BaPPd (space group P2_13, No. 198) by r2SCAN-L => DOS near EF (about ±0.4 eV) 0.441 states/eV per atom
Ti3InS6 (space group R-3) by TM (remark: doubtful: it includes the strain energy of another functional's geometry) => formation energy -1.28 eV/atom
GeHgSe (space group Pmn2_1, No. 31) by DFT (PBEsol) => theoretical energy gap 0.00 eV
AlBaHSn, (11-20)-oriented film, ~11 Å thick, indexed on the ordered crystal's axes, outermost H replaced by Cl by HISS => conduction band minimum below the vacuum level 3.54 eV